Compound & Symmetry & Case & Theory & O vacancy formation energy E$_{vac}$ at the surface [eV] \\
\hline
VCoO$_{4}$ & Cmcm & element: O & r2SCAN & -2.31 \\
V$_{3}$Mg$_{2}$BiO$_{12}$ & C2/c & element: O & r²SCAN+U & 0.00 \\
CoLa$_{2}$LiO$_{6}$ & R$\bar{3}$ & element: O & r2SCAN & 0.22 \\
MoLa$_{2}$LiO$_{6}$ & P2$_{1}$/c & element: O & r²SCAN+U & 4.25 \\